{"formula": "gallium dangling bond back-bonded to three nitrogen atoms near the interface of SiO₂ on polar Al₀.₂₅Ga₀.₇₅N faces", "case": "0.6 Å into the Al0.25Ga0.75N from interface 1, the metal face, (0001), of Al0.25Ga0.75N against SiO2, total charge 0, reaction: among the atoms of Ga• + H2S, a step that breaks Ga-O and S-H and forms Al-S, Ga-O and O-H", "xc": "LC-ωPBE", "remark": "one path at one site in one model; not checked against measurements", "energy of the initial state relative to the neutral dangling bond alone and H2S in the gas [eV]": -0.32, "energy of the final state relative to the neutral dangling bond alone and H2S in the gas [eV]": -0.38}
{"formula": "a Si dangling bond (backed by three C) near the interface of SiO2 on the polar faces of 4H-SiC", "case": "0.8 Å into the 4H-SiC from interface 1, the Si face, (0001), of 4H-SiC against SiO2, total charge 0, reaction: Si• + H2S → Si-SH + H", "xc": "r²SCAN+rVV10", "remark": "one path at one site in one model; not checked against measurements", "energy of the initial state relative to the neutral dangling bond alone and H2S in the gas [eV]": 0.24}